First-principles data

## CuSc4Mg3 (P4/mmm)
mTASK results
electronic density of states near the Fermi level (within about 0.2 eV): 0.617 states/eV per atom

## Ga5CoIr6(001) surface (Immm), 19.1 Å thick layer
DFT (LDA) results
electronic density of states near the Fermi level (within about 0.2 eV): 0.746 states/eV per atom
degree of spin polarisation around EF: -37.43 %
max. atomic spin moment ms: 1.631 Bohr magnetons

## FeAu4 (I4/mmm), (101) surface, 8.4 Å film
DFT-PBEsol results
electronic density of states near the Fermi level (within about 0.2 eV): 0.632 states/eV per atom
degree of spin polarisation around EF: -43.46 %
max. atomic spin moment ms: 3.068 Bohr magnetons

## InPt2Sc3(101) surface (P4/mmm), 6.3 Å thick layer
HISS results
remark: doubtful
electronic density of states near the Fermi level (within about 0.2 eV): 0.733 states/eV per atom

## CaIrCoSi2 (I-4m2)
optB88-vdW results
electronic density of states near the Fermi level (within about 0.2 eV): 0.339 states/eV per atom

## Mo2NbTa (P4/mmm)
r2SCAN+SOC results
electronic density of states near the Fermi level (within about 0.2 eV): 0.590 states/eV per atom
average band velocity magnitude at EF: 7.295 10⁵ m/s

## AlNbTi (P63/mmc)
DFT (r2SCAN) results
electronic density of states near the Fermi level (within about 0.2 eV): 0.416 states/eV per atom

## RuBa2NaO6(110) surface (Fm-3m), 8.7 Å thick layer
DFT (r2SCAN) results
electronic density of states near the Fermi level (within about 0.2 eV): 0.369 states/eV per atom
degree of spin polarisation around EF: 99.57 %
max. atomic spin moment ms: 0.892 Bohr magnetons